Computed values

Crystal & Theory & Mean q_Bader(Ru) [e] & Mean q_Bader(Mo) [e] \\
\hline
a random hcp Ru0.917Mo0.083 alloy & r²SCAN & -0.07 & 0.82 \\
random hcp Ru0.667Mo0.333 alloy & r²SCAN & -0.29 & 0.58 \\